Calculated properties

r²SCAN gives CuAu7Ag2 [C2] an Au–neighbour distance averaged over the 12 closest atoms of 2.883 Å and a Cu–neighbour distance averaged over the 12 closest atoms of 2.865 Å.